Simulation summary

When monoclinic La<sub>2</sub>Ca<sub>3</sub>BaN<sub>4</sub> (space group Pm, no. 6) is calculated with PET-OMat-S (machine-learned potential) (remark: doubtful: it includes the strain energy of another functional's geometry), the energy of mixing from Ca2LaN2 and Ba2LaN2 in the R-3m structure is 3.666 meV/atom.